Calculated properties

r²SCAN gives Ni<sub>12</sub>Nb<sub>3</sub>Ti(041) in Pmm2, orthorhombic (NSP calculation) a surface energy γ of 2.55 J/m^2. r²SCAN predicts that LaPr3Co8P8 in P4/mmm has a formation energy from the elements of -0.99 eV per atom. r2SCAN+rVV10 gives the point defect V<sub>Te</sub> (q = 0) in InScTe<sub>3</sub> in Cmc2<sub>1</sub>, orthorhombic a net magnetic moment of the vacancy supercell relative to the pristine supercell of 0.00 μB. r²SCAN predicts that In<sub>2</sub>BeSiN<sub>4</sub> in I-4, tetragonal has a G-modulus of 100 GPa and an elastic modulus of 253 GPa.